| Formula | Case | Method | Shortest bond length from Ag to ammonia [Å] | Longest bond length from Ag to ammonia [Å] |
|---|---|---|---|---|
| [Ag(NH3)4]+ in water | tetrahedral configuration, multiplicity 1 | B3LYP-D4/C-PCM with no outer waters | 2.389 | 2.397 |